Compound, Space group, System, Functional, Result, measured
Cr-Fe-Ir compound CrFeIr6, "P4/mmm, tetragonal", -, DFT (r2SCAN), mean Bader charge (Cr) 1.16 e; mean Bader charge (Fe) 0.90 e; mean Bader charge (Ir) -0.34 e, -
Y-Ni-Ga compound Y4NiGa, "P21/m, monoclinic", -, DFT (r2SCAN), states at the Fermi level per eV per atom of its element (Y 4d) 0.78; states at the Fermi level per eV per atom of its element (Ni 3d) 0.35; states at the Fermi level per eV per atom of its element (Ga 4s) 0.025; states at the Fermi level per eV per atom of its element (Ga 4p) 0.59, -
Y3IrAg2In3, P-62m, -, DFT (r2SCAN), mean Bader charge (Y) 1.67 e; mean Bader charge (Ir) -1.70 e; mean Bader charge (Ag) -1.42 e; mean Bader charge (In) -0.16 e, -
Cs2CoSe2, Ibam, -, hybrid DFT (HSE06), calculated least direct gap 3.27 eV, -
LiBSe2, "I-42d, tetragonal", -, r2SCAN shifted to the HSE06 gap, refractive index at long wavelengths 2.42; electronic permittivity 5.87; refractive index at 589 nm 2.53; birefringence at long wavelengths 0.026; birefringence at 589 nm 0.023; Abbe number 18, -
La-Pd-Zn compound La2Pd5Zn2, "P4/mmm, tetragonal", -, DFT (r2SCAN), permittivity at 633 nm (ε1) -0.83; permittivity at 633 nm (ε2) 13, -
C11H10BF2IN2, P-1, -, r2SCAN+rVV10, mean Bader basin volume (C) 9.8 Å³; mean Bader basin volume (H) 6.5 Å³; mean Bader basin volume (B) 1.2 Å³; mean Bader basin volume (N) 11.7 Å³; mean Bader basin volume (I) 47.7 Å³; mean Bader basin volume (F) 15.4 Å³, -
Fe-Rh-Pt compound Fe2Rh3Pt4, "C2/m, monoclinic", -, DFT (r2SCAN), mean Bader charge (Fe) 0.91 e; mean Bader charge (Rh) -0.02 e; mean Bader charge (Pt) -0.44 e, -
barium gallium chromium oxide BaGa3Cr9O19, "P63mc, hexagonal", -, r2SCAN+U, electron mass (in the ab plane) 1.6 m_e, -
titanium monoantimonide (TiSb), "P213, cubic", -, DFT (r2SCAN), formation energy -0.53 eV/atom, TiSb (P63/mmc): formation enthalpy = -140.6 kJ/mol (combustion calorimetry)
K4Ru2OF10, "I4/mmm, tetragonal", 99Ru Mössbauer spectrum, DFT (r2SCAN), isomer shift against Ru metal (Ru) -0.29 mm/s; quadrupole coupling (Ru) 0.73 mm/s; field gradient Vzz (Ru) 9.40 ×10²¹ V/m²; field gradient's asymmetry (Ru) 0.00, -
Nb-Ga compound NbGa, "Cmcm, orthorhombic", -, DFT (r2SCAN), reflectance (450 nm) 47 %; reflectance (550 nm) 49 %; reflectance (633 nm) 52 %; reflectance (650 nm) 53 %, -
Pd-Cu-Ag compound Pd8CuAg2, "C2/m, monoclinic", -, DFT (r2SCAN), volume 15.1 Å³/atom, -
calcium scandium sulfide CaSc2S4, "Fd-3m, cubic", -, DFT (r2SCAN), gap slope with pressure -7.5 meV/GPa; calculated gap slope with log volume 0.52 eV; calculated least direct gap slope with log volume 0.52 eV; hydrostatic bulk modulus 68.7 GPa, -
hafnium titanium nitride HfTi3N2, "C2/m, monoclinic", -, DFT (r2SCAN), "electrons per atom (filled shells, Hf 5d) 2.6; band centre from the Fermi level (filled shells, Hf 5d) -3.71 eV; electrons per atom (filled shells, Ti 3d) 2.7; band centre from the Fermi level (filled shells, Ti 3d) -1.77 eV; electrons per atom (filled shells, N 2p) 4.1; band centre from the Fermi level (filled shells, N 2p) -5.46 eV", -
Y-Ru-Pd compound Y6RuPd5, "Cmmm, orthorhombic", -, DFT (r2SCAN), width of hyperbolic range 0.00 eV; mean interband ε2 from 800 to 2500 nm 21, -
Rb3(B12H12)I, "R-3m, rhombohedral", -, DFT (r2SCAN), hole mass (in the ab plane) 2.6 m_e; hole mass (along c) 2.8 m_e, -
Y-Ni-Sn compound YNi2Sn2, "C2/m, monoclinic", -, DFT (r2SCAN), unscreened plasma energy of free electrons 4.88 eV; least unscreened plasma energy over polarisations 4.73 eV; lowest plasmon 13.90 eV; sunlight absorbed by an opaque piece 45 %; daylight through a 10 nm film 33 %; width of hyperbolic range 0.00 eV, -
protactinium manganese hydride PaMnH6, "R-3m, rhombohedral", -, DFT (r2SCAN), calculated least direct gap 1.09 eV; calculated band gap with spin-orbit coupling 0.57 eV, -
Nb-Ru-In compound Nb2Ru3In2, "R-3m, rhombohedral", -, DFT (r2SCAN), plasma frequency 3.57 eV; rms Fermi velocity 4.61 ×10⁵ m/s; resistivity times mean free path 19.3 ×10⁻¹⁶ Ω m²; lowest plasma frequency 3.46 eV; highest plasma frequency 3.78 eV; resistivity times mean free path along best axis 17.3 ×10⁻¹⁶ Ω m², -
VWNiIr, Pmmm, -, DFT (r2SCAN), permittivity at 633 nm (ε1) 0.94; permittivity at 633 nm (ε2) 39, -
fibrous red P, P-1, -, r2SCAN+rVV10, bulk over shear modulus 1.60; longitudinal sound speed 4.08 km/s; transverse sound speed 2.38 km/s; mean sound speed 2.64 km/s; Debye temperature 280 K; minimum lattice thermal conductivity 0.62 W/(m K), P (red): Debye temperature = 325 K (0 K)
chromium zirconium vanadium oxide CrZrVO6, "P42nm, tetragonal", -, r2SCAN+U, gap slope with pressure -17.7 meV/GPa; calculated gap slope with log volume 3.79 eV; calculated least direct gap slope with log volume 3.60 eV; log moment slope with log volume 0.18; hydrostatic bulk modulus 214 GPa, -
C18H16ClN2OP, "P-1, triclinic", -, r2SCAN+rVV10, mean electron effective mass 12.00 m_e, -